r2SCAN+rVV10 run on NiFe2O4(011) [spinel (111)]/Al5C3N(0001) finished: interface separation energy = 1.95 J m-2, shortest interatomic distance across the interface = 1.81 Å, interface dipole potential step ΔV = 1.85 eV
r2SCAN+rVV10 run on KrF2(211)/XeF2(110) finished: interface separation energy = 0.13 J m-2, shortest interatomic distance across the interface = 2.92 Å, interface dipole potential step ΔV = -0.04 eV
r2SCAN+rVV10 run on MgSiN2(010)/GaPO4(10-10) finished: interface separation energy = 1.16 J m-2, shortest interatomic distance across the interface = 1.77 Å, interface dipole potential step ΔV = 0.77 eV
r2SCAN+rVV10 run on GeS(001)/rhombohedral GeTe(11-20) finished: interface separation energy = 0.33 J m-2, shortest interatomic distance across the interface = 2.64 Å, interface dipole potential step ΔV = 0.07 eV
r2SCAN+rVV10 run on P4/mcc NbTe4(100) on R-3m Sr2NBr(0001) (remark: this method failed a lab check: work of separation) finished: interface separation energy = 0.16 J m-2
r2SCAN+rVV10 run on MnO(100)/TeO3(12-32) finished: interface separation energy = 2.20 J m-2, shortest interatomic distance across the interface = 1.87 Å, interface dipole potential step ΔV = -3.44 eV
r2SCAN+rVV10 run on F-43m BN(110) on Fm-3m RaF2(110) finished: interface separation energy = 0.85 J m-2, shortest interatomic distance across the interface = 1.48 Å, interface dipole potential step ΔV = 2.74 eV
r2SCAN+rVV10 run on interface between Cu(001) and CdF2(111) (remark: this method failed a lab check: a work of adhesion's change between two substrates) finished: work of interfacial separation per unit area = 0.84 J m-2, adhesion work (no more than twice the surface energy of the metal) = 0.84 J m-2, contact angle θ = 126 deg